{"formula": "chalcopyrite Ga2AsP", "sg": "I-42d", "xc": "r2SCAN with independent particles and r2SCAN's gap", "electronic contribution to the relative permittivity at the independent-particle level": 10.46, "polarization-dependent absorption edge shift [eV]": 0.02}
{"formula": "RhCaK₂Si", "sg": "P4/nmm", "xc": "r²SCAN", "formation energy [eV/atom]": -0.48}
{"formula": "BaLa2ZnO5", "sg": "I4/mcm", "xc": "GGA-PBEsol", "formation energy [eV/atom]": -2.87}
{"formula": "NbBeCsO₄", "sg": "P2₁", "xc": "r²SCAN", "V/N [Å³ per atom]": 16.5}
{"formula": "BeLaN₂", "sg": "I4̄2d", "xc": "r²SCAN", "V/N [Å³ per atom]": 12.1}
{"formula": "CdK₂I₂F₂", "sg": "I4/mmm", "xc": "vdW-DF3-opt2", "formation energy [eV/atom]": -1.89}
{"formula": "AlTi₂C MAX phase", "sg": "P6₃/mmc", "xc": "GGA-PBE", "density ρ [g/cc]": 4.00, "E_hull (compound itself excluded from the hull) [meV/atom]": -19, "cohesive energy (E_coh) [eV/atom]": 6.18, "N(E_F) [per eV per atom]": 0.33, "experiment": "density 4 g/cm³ (polycrystal, 298 K)"}
{"formula": "SnGeO₃", "sg": "C2/m", "xc": "r²SCAN", "formation energy [eV/atom]": -1.66}
{"formula": "PbPd₄Li₃", "sg": "P4/mmm", "xc": "GGA-PBEsol", "formation energy [eV/atom]": -0.41}
{"formula": "MnP-type PdGe", "sg": "Pnma", "xc": "PBEsol, Reuss's bound at 300 K", "Reuss lower bound on the bulk modulus at T = 300 K from GGA-PBEsol [GPa]": 136}
{"formula": "OsPTe", "sg": "P2₁/c", "xc": "evGW0", "computed bandgap energy [eV]": 1.77}
{"formula": "AuAgMg₂", "sg": "Fm3̄m", "xc": "r²SCAN", "density ρ [g/cc]": 8.31, "E_hull (compound itself excluded from the hull) [meV/atom]": -7, "cohesive energy (E_coh) [eV/atom]": 2.86, "N(E_F) [per eV per atom]": 0.26}